Simulation summary

Task: estimate the HSE06 result for a (0 1 0) slab of Zr2TiC2 (C2/m) (9.3 Å thick film) (remark: doubtful: it includes the strain energy of another functional's geometry).
Answer: surface energy 1.70 J/m^2

Task: estimate the r2SCAN+rVV10 result for a (1 0 1) slab of MgV2Rh3 (P4/mmm) (10.9 Å thick film).
Answer: surface energy 2.37 J/m^2

Q: What does HISS give for a (0 1 0) slab of CaSn2Se3 (C2/m) (6.3 Å thick film) (remark: doubtful: it includes the strain energy of another functional's geometry)?
A: The surface energy is 0.58 J/m^2.

Q: What does MS1 give for a (1 0 0) slab of TlHgCl3 (Pnma) (9.1 Å thick film) (remark: doubtful: it includes the strain energy of another functional's geometry)?
A: The surface energy is 0.11 J/m^2.

Q: What does HSE06 give for a (1 0 0) slab of cesium monouranate (I4/mmm) (8.7 Å thick film)?
A: The surface energy is 0.42 J/m^2.

Q: What does EAM (force field) give for a (1 1 0) slab of Pt5Au (P4/mmm) (5.9 Å thick film)?
A: The surface energy is 1.39 J/m^2.

Task: estimate the GGA-PBEsol result for a (1 0 0) slab of B19 TiPd (13.6 Å thick film).
Answer: surface energy 1.99 J/m^2

Task: estimate the GGA-PBEsol result for a (1 0 0) slab of Pb4GeSe5 (I4) (9.5 Å thick film).
Answer: surface energy 0.32 J/m^2

Task: estimate the PBEsol+D3 result for a (0 1 0) slab of K2PbSeTe (P2_1/m) (11.3 Å thick film) (remark: doubtful: it includes the strain energy of another functional's geometry).
Answer: surface energy 0.32 J/m^2

Task: estimate the PET-MAD-S 1.6 (machine-learned potential) result for the (110) surface of Ca2LaCu (P4mm) (7.6 Å film).
Answer: surface energy 0.63 J/m^2

Q: What does HSE12 give for a (1 1 0) slab of Sr2Ca (I4/mmm) (5.8 Å thick film) (remark: doubtful: it includes the strain energy of another functional's geometry)?
A: The surface energy is 0.36 J/m^2.

Q: What does GGA-PBEsol give for a (0 1 0) slab of SrBiO2Br (P2_1/m) (8.5 Å thick film)?
A: The surface energy is 0.48 J/m^2.

Q: What does HSE12s give for a (1 0 0) slab of LaTiGe (P4/nmm) (6.2 Å thick film) (remark: doubtful: it includes the strain energy of another functional's geometry)?
A: The surface energy is 1.33 J/m^2.

Task: estimate the vdW-DF2 result for a (11-20) slab of BaSrZn2SiSn (P3m1) (6.7 Å thick film) (remark: doubtful: it includes the strain energy of another functional's geometry).
Answer: surface energy 0.76 J/m^2

Task: estimate the PET-MAD-S 1.6 (machine-learned potential) result for a (1 0 1) slab of BaPt4Al4 (I4/m) (8.2 Å thick film).
Answer: surface energy 1.50 J/m^2

Q: What does r²SCAN give for a (10-10) slab of CoAg2Cu3 (P-3m1) (6.9 Å thick film)?
A: The surface energy is 1.23 J/m^2.

Q: What does HSEsol+SOC give for a (1 0 1) slab of PtIn2 (I4/mcm) (10.6 Å thick film) (remark: doubtful: it includes the strain energy of another functional's geometry)?
A: The surface energy is 0.98 J/m^2.

Task: estimate the r2SCAN+D3(BJ) result for a (1 1 0) slab of aluminum antimonide (P4_2/mnm) (13.3 Å thick film).
Answer: surface energy 0.78 J/m^2

Q: What does r2SCAN+rVV10 give for a (0 1 0) slab of Sc2Ga3AlN6 (Cmmm) (12.8 Å thick film) (remark: doubtful: it includes the strain energy of another functional's geometry)?
A: The surface energy is 1.16 J/m^2.

Task: estimate the GGA-PBEsol result for a (0 0 1) slab of Nb4InTe4Se4 (F-43m) (16.5 Å thick film).
Answer: surface energy 0.27 J/m^2

Task: estimate the r²SCAN result for the (110) surface of LaYAgAl (F-43m) (10.4 Å film).
Answer: surface energy 0.96 J/m^2

Q: What does r²SCAN give for a (10-10) slab of CaSn2Te3 (P-3m1) (3.9 Å thick film)?
A: The surface energy is 0.38 J/m^2.

Task: estimate the MACE-MPA-0 (machine-learned potential) result for the (100) surface of BaAu2GaSi (P4/nmm) (4.5 Å film).
Answer: surface energy 0.56 J/m^2

Task: estimate the SevenNet-0 (machine-learned potential) result for the (10-10) surface of Sr2YS3 (P-3m1) (10.5 Å film).
Answer: surface energy 0.65 J/m^2